First-principles data

## PbSnSSe (P2<sub>1</sub>/m), P<sub>Se</sub> center, 1/8 substitution
HSE results
computed energy gap between occupied and unoccupied states: 0.000 eV